Simulation summary

We ran transition-state theory on rev-vdW-DF2//r²SCAN+rVV10 on the reaction [C6H4N3]* + HfCp(NMe2)3 → NMe2* + [C6H4N3]Hf(C5H5)(NMe2)2 (HfCp(NMe2)3 = (cyclopentadienyl)tris(dimethylamido)hafnium) at a full inhibitor layer of benzotriazole (bound by benzotriazole + OH* → C6H4N3* + H2O; 2.1 per nm²) on amorphous SiO2 with 4.1 OH per nm² (1.45 nm² cell, gas at 10 Pa) (remark: not checked against measurements; an unconfirmed saddle; one patch of a glass that a learned potential made; the separated products may be too high; the slab has a lower form; with estimated vibrations) and found that its log10 of the net rate per site in s⁻¹, ignoring competing reactions (150 °C) is -11.0, its log10 of the net rate per site in s⁻¹, ignoring competing reactions (250 °C) is -9.9 and its log10 of the net rate per site in s⁻¹, ignoring competing reactions (350 °C) is -9.1.
When the reaction N-H* + MoCl5 → N-MoCl4* + HCl at a full inhibitor layer of 1,2-ethanedithiol (bound by ethanedithiol + NH2* → C2H5S2* + NH3; 3.4 per nm²) on a-Si3N4 with an areal density of 4.3 per nm² for NH2 and 4.3 per nm² for NH (1.16 nm² cell, gas at 10 Pa) is calculated with transition-state theory on HSE06-D3(BJ)//r²SCAN+rVV10 (remark: not checked against measurements; its edge-sharing tetrahedra may be unusually reactive; one patch of a glass that a learned potential made; the reference layer relaxed to a lower form; the slab has a lower form; with estimated vibrations), the log10 of the net rate per site in s⁻¹, ignoring competing reactions (250 °C) is -13.0, the log10 of the net rate per site in s⁻¹, ignoring competing reactions (400 °C) is -10.6 and the log10 of the net rate per site in s⁻¹, ignoring competing reactions (550 °C) is -9.0.